Task: estimate the transition-state theory on HSE06-D3(BJ)//r2SCAN+rVV10 result for the reaction C4H11O3Si* + H* → Si(nBu)(OH)3 at a full inhibitor layer of butyltrihydroxysilane (bound by Si(nBu)(OH)3 + H* → SiC4H11O2* + H2O; 2.8 per nm²) on amorphous SiO2 with 4.1 OH/nm² (surface cell area 1.45 nm²) (remark: r2SCAN+rVV10 missed its lab check on layers' densities and losses; one patch of a glass that a learned potential made; the slab has a lower form).
Answer: −kB d ln k_des/d(1/T) of the gaseous product at 250 °C 1.35 eV and lg(k_des/s⁻¹) for gaseous product desorption, T = 250 °C 6.4